Calculated properties

formula; space group; theory; result
orthorhombic Zr2Ta3Al; Cmmm; DFT-r2SCAN; mean bond length at the Zr site for 8-fold coordination 2.955 Å
monoclinic La4Hf3ZrGe4; C2/m; DFT-r2SCAN; "mean bond length at the Zr site for 8-fold coordination 2.968 Å; mean bond length at the Hf site for 8-fold coordination 2.954 Å"
monoclinic HfZrBr5Cl; Cm; r²SCAN+D3(BJ); "mean bond length at the Zr site for 8-fold coordination 2.781 Å; mean bond length at the Hf site for 8-fold coordination 2.755 Å"